Computed values

alpha-Al2O3, Hg atom occupying an Al lattice site, charge 0, spin 1/2, about C1 symmetry, nucleus: O with 3 Al at 1.87 to 2.02 Å and 1 Hg at 2.20 Å, with the most spin by HSE06 hybrid DFT -> principal ¹⁷O hyperfine value (smallest in size) -10.9 MHz, principal ¹⁷O hyperfine value (middle in size) -11.1 MHz, principal ¹⁷O hyperfine value (largest in size) -139 MHz, core-polarization part of the isotropic ¹⁷O hyperfine coupling 35.9 MHz
ferroelectric orthorhombic HfO2, complex formed by a Sc atom occupying a Hf lattice site and the O vacancy, charge +2, spin 1/2, on the O site with 3 Hf at a mean 2.10 Å, about C1 symmetry, nucleus: O with 3 Hf at 2.10 to 2.14 Å, 2.59 Å from the atom with the most spin by HSE06 hybrid DFT (remark: the electron may be partly the host's own) -> principal ¹⁷O hyperfine value (smallest in size) -0.12 MHz, principal ¹⁷O hyperfine value (middle in size) -0.36 MHz, principal ¹⁷O hyperfine value (largest in size) -19.3 MHz, core-polarization part of the isotropic ¹⁷O hyperfine coupling 5.06 MHz